Simulation summary

## sodium diffusion along the Si²⁺–O–Si⁴⁺ bridge (across site 15, ∠Si–O–Si = 142°) in Si(001)/SiO2 interface model A with a net charge of +1
HSE06 results
formation energy relative to the atom in crystalline Si and a host with the same charge: -4.44 eV
energy change in the hop: 1.07 eV
migration barrier: 1.35 eV

## (10-14) ruthenium grain boundary with the atoms at its large-volume site and its small-volume site removed
r²SCAN (our DFT code, on a learned potential's structure, coarse mesh) results
segregation energy per defect: -1.50 eV
boundary energy: 3.47 J/m²

## interfacial H diffusion step along O-Si⁴⁺-O in thick Si(001)/SiO2 (model D, site 16, θ(Si-O-Si) = 131° and 139°, q = +1)
r²SCAN (CP2K, relaxed) results
formation energy relative to the atom in crystalline Si and a host with the same charge: -1.15 eV
energy change in the hop: 0.442 eV

## Ge-site B impurity in an a-Ti0.50(Si,Ge)0.50 film contacting Si0.5Ge0.5 (site 1 of sample 13, coordination shell of 5 Ti and 1 Ge)
r²SCAN results
volume added by the dopant: 0.877 Å³
energy left once the dopant is taken out: 6e-05 eV
volume change left once the dopant is taken out, in size: 0.045 Å³

## COF2 leaving H3Si-OCF3
CCSD(T) at the basis limit results
barrier: 1.461 eV
reaction energy: -0.098 eV

## O/Pt(111) (ε = +2%, 1000 L O2 dosed at 250 K)
PET-MAD (a learned potential) results
adsorption energy of the last O atoms: -0.279 eV
mean O adsorption energy: -1.55 eV

## Ge hopping along O-Si⁴⁺-O at a Si(110)/SiO2 interface, model A (around 20: Si-O-Si 139° and 135°) at -0.1% strain
PET-MAD (a learned potential) results
formation energy relative to the atom in crystalline Si: 4.69 eV
migration barrier: 0 eV

## P migration along the Si⁰-Si³⁺-O path at a rough Si(001)/SiO2 interface (entry 2, Si-Si bond length 2.27 Å, Si-O-Si angle 124°) in the +1 charge state
PET-MAD (a learned potential) results
formation energy relative to the atom in crystalline Si and a host with the same charge: 2.84 eV
energy change in the hop: 2.55 eV

## Ru (20-21) grain boundary with co-segregated S (interstitial position 1) and O (interstitial position 2)
r²SCAN (our DFT code, relaxing) results
segregation energy per defect: -1.88 eV
boundary energy: -1.49 J/m²
excess volume: 0.977 Å
specific resistance: 0.9537 fΩ m²

## oxygen on the (0001) face of rhenium
r²SCAN (our DFT code) results
O adsorption energy at 1/4 ML: -3.86 eV
O adsorption energy from 1/4 to 1/2 ML: -3.83 eV
change in work function at 1/4 ML: 0.14 eV
upright O vibration at 1/4 ML: 542 cm⁻¹

## substitutional As on Si site 1 of plane 5, with 4 Si nearest neighbors, in sample 3 of an amorphous Ti0.50Si0.50 contact to Si
HSE06+SOC results
segregation energy from the bulk: -0.093 eV
shift of the electron barrier: -0.558 eV

## oxygen on Zr(0001) at +2% strain
the mean of r²SCAN and BEEF-vdW results
O adsorption energy at 1/4 ML: -6.12 eV
O adsorption energy from 1/4 to 1/2 ML: -5.93 eV
O adsorption energy from 1/2 to 1 ML: -5.30 eV
upright O vibration at 1/4 ML: 413 cm⁻¹
energy of swapping the top two layers under oxygen: 0.00 eV/atom

## oxygen on a monolayer of Pt on Ir on Pt(111)
the mean of r²SCAN and BEEF-vdW results
O adsorption energy at 1/4 ML: -0.96 eV
O adsorption energy from 1/4 to 1/2 ML: -0.537 eV
O adsorption energy from 1/2 to 1 ML: 0.365 eV
change in work function at 1/4 ML: 0.35 eV
upright O vibration at 1/4 ML: 428 cm⁻¹
energy of swapping the top two layers under oxygen: -0.19 eV/atom

## C in a void of the film (site 1, with 2 Ti and 2 Si as neighbours) at a contact of amorphous Ti0.50Si0.50 on Si, sample 7
r²SCAN (VASP, relaxed) results
segregation energy from the bulk: -1.15 eV
shift of the electron barrier: -0.0844 eV
volume added by the dopant: -4.26 Å³

## Σ11(113) GB in copper with a monovacancy at the compressed site in a 2-fold simulation cell
LDA (SIESTA, unrelaxed, basis: double-ζ polarised, transmission mesh ang: 130) results
specific resistance: 0.2386 fΩ m²

## substitutional Sb on Si site 1 (1 Ge and 3 Si neighbors) in layer 4 of the a-Ti0.33(Si,Ge)0.67/Si0.5Ge0.5 interface (sample 4)
a tunnelling model on r²SCAN (VASP, relaxed) results
log10 of the contact resistivity in Ω cm²: -9.50

## a Σ7(123) grain boundary in W with O in hole 1 and Si for its tight atom
PET-MAD (a learned potential) results
segregation energy per defect: -1.74 eV
excess volume: 1.14 Å

## a Σ13(510) grain boundary in Mo with C in hole 3 and S for its tight atom
PET-MAD (a learned potential) results
segregation energy per defect: -1.65 eV
boundary energy: -0.409 J/m²
excess volume: 0.844 Å

## Σ = 3 (111) boundary in elemental molybdenum
r²SCAN (our DFT code, relaxing) results
boundary energy: 2.05 J/m²
excess volume: 0.256 Å
specific resistance: 0.7473 fΩ m²

## Al substituting for Si in atomic layer 1 of the interface between amorphous Ti0.50Si0.50 and Si (site 2, coordinated by 2 Ti and 2 Si, sample 10)
a tunnelling model on r²SCAN (VASP, relaxed, k points: 3) results
log10 of the contact resistivity in Ω cm²: -8.81

## oxygen adsorbed on a single atomic layer of nickel on palladium (111) subjected to -4% strain
PET-MAD (a learned potential) results
O adsorption energy at 1/4 ML: -4.33 eV
O adsorption energy from 1/4 to 1/2 ML: -3.61 eV
O adsorption energy from 1/2 to 1 ML: -2.06 eV
upright O vibration at 1/4 ML: 460 cm⁻¹

## (HO)3Si-OCH3
MP2 (Psi4) results
Si-O bond energy: 5.667 eV
reaction energy with a CF radical: -3.440 eV

## Co Σ11(113) with N_i at GB site 1
r²SCAN (our DFT code, cutoff ev: 520, lead ang: 28, mesh ang: 36, transmission mesh ang: 160) results
specific resistance: 0.979 fΩ m²

## amorphous SiO2 (structure E, charge -1) with F migrating along O-Si⁴⁺-O around site 31 (Si-O-Si bridge angles 120° and 120°)
PET-MAD (a learned potential) results
energy change in the hop: -0.196 eV
migration barrier: 1.59 eV

## C hopping along Si¹⁺-Si¹⁺-O at a Si(110)/SiO2 interface, model D (entry 20: Si-Si 2.33 Å, Si-O-Si 130°) at -5.0% strain
HSE06 (CP2K, on a learned potential's structure) results
formation energy relative to the atom in crystalline Si: 2.09 eV
migration barrier: 2.28 eV

## Si hopping along O-Si⁴⁺-O at a Si(001)/SiO2 interface, model B (around 20: Si-O-Si 149° and 144°) at +1.4% strain
PET-MAD (a learned potential) results
energy change in the hop: 0.0831 eV
migration barrier: 0.625 eV

## (11-22) ruthenium grain boundary with sulfur in interstice 1 and the compressed host atom removed
PET-MAD (a learned potential) results
segregation energy per defect: -1.07 eV
boundary energy: 0.62 J/m²
excess volume: 0.726 Å

## Σ5(310) GB in W with interstitial N at site 3
PET-MAD (a learned potential) results
segregation energy per defect: -2.57 eV
excess volume: 0.564 Å

## Ga-for-Ge substitution on the amorphous side of the Ti0.33(Si,Ge)0.67/Si0.5Ge0.5 junction (sample 3, site 6, local environment: 3 Ti, 1 Ge, 2 Si)
HSE06+SOC results
segregation energy from the bulk: -0.859 eV
shift of the electron barrier: 0.0869 eV

## (11-21) boundary between ruthenium grains with interstitial oxygen impurities in cavities 1 and 2
PET-MAD (a learned potential) results
segregation energy per defect: -0.0616 eV
boundary energy: 0.586 J/m²
excess volume: 0.685 Å

## reaction of F2(HO)Si-OSiH3 with two HF molecules
MP2 (PySCF, basis: jun-cc-pV(Q+d)Z) results
barrier: 0.174 eV
reaction energy: -0.080 eV

## a (10-13) grain boundary in Ru with C in hole 1
PET-MAD (a learned potential, grain ang: 18, relaxed ang: 13) results
segregation energy per defect: -0.982 eV
excess volume: 0.264 Å